DFT results

- Fe2OBr4 (space group C2/m): r2SCAN+U density 3.96 g/cm³, energy above competing phases 63 meV/atom
- CaCo2P2 (space group I4/mmm): GGA-PBE magnetic moment 0.24 μB/atom